bare Cu(111), butylamine adsorbed, 0.88 nm² cell; r²SCAN+rVV10; closest N···Cu contact, N of the molecule to Cu of the surface: 2.10 Å; Q_Bader(adsorbate): 0.06 e